GGA-PBEsol gives HfTaSi in Ima2 a volume of 16.9 Å³ per atom.